Simulation summary

formula; symmetry; method; result
CaMnO2Cl; C2/m; r²SCAN+U; total magnetic moment per atom 0.00 μB/atom
CdInSbTe; R3m; r²SCAN+rVV10; "me* (DOS) 0.044 m0; Nc at 300 K 2.3e+17 cm^-3; energy of the next conduction band above the lowest one 0.86 eV; mh* 0.37 m0; hole density-of-states effective mass 0.87 m0; valence-band effective DOS at 300 K 2e+19 cm^-3"
RbBa2P5O15; Pc; r²SCAN shifted to the HSE06 gap; "n(0) 1.59; ε_inf 2.52; index of refraction at 589 nm 1.60; birefringence in the long-wavelength limit 0.009; optical birefringence at 589 nm 0.009; reciprocal dispersive power 80"
Na3MnCr2S6; C2/m; r2SCAN; computed direct band gap 0.21 eV
Rb2KCmF6; P21/c; r2SCAN; "nearest-neighbour distance d(Cm–F) 2.27 Å; minimum potassium–fluorine bond distance d_min 2.60 Å; minimum rubidium–fluorine bond distance d_min 2.79 Å"
CaMn3N3; P21/m; r2SCAN; maximum sphere-projected spin moment 3.18 μB
KCaMnCl6; C2/c; r²SCAN+U+rVV10; "size of the Ca NMR quadrupolar coupling CQ 1.90 MHz; highest Ca NQR frequency 0.404 MHz; principal component of the electric field gradient at the manganese site -5.00 ×10²¹ V/m²; (Vxx − Vyy)/Vzz at the Mn site 0.07; size of the Mn NMR quadrupolar coupling CQ 39.9 MHz; highest Mn NQR frequency 12.0 MHz"
K4AmO4; C2/m; r2SCAN; ΔHf -1.92 eV/atom
RaAg6F12; R-3m; r2SCAN; "effective mass of holes in the a–b plane 0.80 m0; hole effective mass along [001] 34 m0"
Rb2Ag2PdCl6; C2/m; r²SCAN+rVV10; "Rb 4p PDOS per atom integrated over occupied states 6.0; occupied Rb 4p band center relative to the valence band maximum -9.41 eV; Ag 4d PDOS per atom integrated over occupied states 9.9; occupied Ag 4d band center relative to the valence band maximum -2.05 eV; Pd 4d PDOS per atom integrated over occupied states 8.8; occupied Pd 4d band center relative to the valence band maximum -2.00 eV"
HfTiB3; Cmcm; r2SCAN; ΔHf -0.99 eV/atom
La2CuSnO6; P21/m; r²SCAN+U; Cu spin moment magnitude (with SOC) 0.62 μB
Na2Sc2ThTe6; C2/m; r²SCAN+rVV10; "average Bader volume of Na 10.0 Å³; average Bader volume of Sc 12.0 Å³; average Bader volume of Th 23.5 Å³; average Bader volume of Te 47.5 Å³"
SrMg2Zn6; Immm; r2SCAN; average volume per atom 20.3 A^3/atom
Pd4AuAs; C2/m; r2SCAN; "principal component of the electric field gradient at the arsenic site 11.7 ×10²¹ V/m²; (Vxx − Vyy)/Vzz at the As site 0.19; size of the As NMR quadrupolar coupling CQ 88.0 MHz; highest As NQR frequency 44.3 MHz"
C4H4CuO6; P21212; r²SCAN+rVV10; μ_0M_s 0.091 T
La2Au3ZnGa4; P-4m2; r2SCAN; "principal component of the electric field gradient at the lanthanum site 6.41 ×10²¹ V/m²; (Vxx − Vyy)/Vzz at the La site 0.20; size of the La NMR quadrupolar coupling CQ 31.9 MHz; highest La NQR frequency 6.81 MHz; principal component of the electric field gradient at the zinc site -3.62 ×10²¹ V/m²; (Vxx − Vyy)/Vzz at the Zn site 0.00"
BiNbO4; P-1; r²SCAN shifted to the HSE06 gap; "direct absorption edge (α = 1 μm⁻¹) 4.03 eV; computed absorption onset energy minus bandgap 0.18 eV; direct absorption edge (α = 10 μm⁻¹) 4.40 eV; linear absorption coefficient (direct transitions, 589 nm) 0.00 per μm; ideal solar cell efficiency for a 0.5 μm thick absorber with direct absorption only 0.0 %"
Sc2PS; R-3m; r2SCAN; "principal component of the electric field gradient at the scandium site 0.20 ×10²¹ V/m²; (Vxx − Vyy)/Vzz at the Sc site 0.00; size of the Sc NMR quadrupolar coupling CQ 1.05 MHz; highest Sc NQR frequency 0.225 MHz; principal component of the electric field gradient at the phosphorus site 0.19 ×10²¹ V/m²; (Vxx − Vyy)/Vzz at the P site 0.00"
Ba2MgAu4Al3; P-4m2; r2SCAN; "volume-normalised absorption cross-section of a small spherical particle in water over 400–700 nm 26 μm²/μm³; volume-normalised absorption cross-section of a small spherical particle in water over 700–1350 nm 4.7 μm²/μm³"
Ca2Pt3Ge2; C2/m; r2SCAN; "Pt 5d PDOS per atom integrated over occupied states 9.1; Pt 5d-band center vs. EF (occupied states) -3.48 eV; Ge 4s PDOS per atom integrated over occupied states 1.6; Ge 4s-band center vs. EF (occupied states) -9.12 eV; Ge 4p PDOS per atom integrated over occupied states 3.1; Ge 4p-band center vs. EF (occupied states) -3.75 eV"
Mn3F8; Cc; r²SCAN+U+rVV10; "pressure coefficient of the band gap dE_g/dP 66.5 meV/GPa; computed slope of Eg versus the natural logarithm of volume -1.36 eV; computed slope of the minimum direct gap vs. ln(V/V0) -0.93 eV; logarithmic volume derivative of the magnetic moment 0.00; bulk modulus B 20.4 GPa"
LaYbOs2Si2; P4mm; r2SCAN; g(EF) 0.74 per eV per atom
Fe2B3; P63/mmc; r2SCAN; "principal component of the electric field gradient at the iron site -1.33 ×10²¹ V/m²; (Vxx − Vyy)/Vzz at the Fe site 0.42"
tetragonal Gd2Mo3O12; -; r2SCAN; "me* (DOS) 2.1 m0; Nc at 300 K 7.4e+19 cm^-3; E(next same-spin CB) − E(lowest CB) 0.22 eV; mh* 49 m0; hole density-of-states effective mass 28 m0; valence-band effective DOS at 300 K 3.7e+21 cm^-3"
HfAgZn2; Cmcm; r2SCAN; "real dielectric function ε1(633 nm) -0.28; Im(ε) at 633 nm 18"
Sr2In2Ga; C2/m; r2SCAN; "absorptive part of the interband relative permittivity at 3 eV 12; absorptive part of the interband relative permittivity at 5 eV 4.3"
Ca3MgU2N6; C2/m; r2SCAN; total magnetic moment per atom 0.00 μB/atom
Y3Mg2Cu7; R-3m; r2SCAN; "Y 4d partial density of states at the Fermi level per eV per Y atom 1.24; Cu 3d partial density of states at the Fermi level per eV per Cu atom 0.12"
half-Heusler GdPtBi; -; r²SCAN+rVV10; ΔHf -1.11 eV/atom
HfTi3CN3; Pm-3m; r2SCAN; average volume per atom 10.2 A^3/atom
HfNiBC; P4/nmm; r2SCAN; K0 237 GPa